Simulation summary

At the r2SCAN+rVV10 and r2SCAN level, In1 Se3 Si1 (space group C2/m) shows a strongest infrared line of 315 cm-1, a strongest infrared line's intensity of 433 km/mol, a total infrared intensity of 1339 km/mol and a highest polar longitudinal frequency of 463 cm-1.

According to r2SCAN+U and HSE06, ZnNiCoF6 (space group P-31c) has a strongest infrared line of 380 cm-1, a strongest infrared line's intensity of 870 km/mol, a total infrared intensity of 1997 km/mol and a highest polar longitudinal frequency of 518 cm-1.

According to r2SCAN+U and HSE06, Ca1 F5 Mn1 (space group C2/c) has a strongest infrared line of 602 cm-1, a strongest infrared line's intensity of 691 km/mol, a total infrared intensity of 2275 km/mol and a highest polar longitudinal frequency of 732 cm-1.

According to r²SCAN, Ca1 Cd2 P2 (space group P-3m1) has a strongest infrared line of 234 cm-1, a strongest infrared line's intensity of 1816 km/mol, a total infrared intensity of 2837 km/mol and a highest polar longitudinal frequency of 309 cm-1.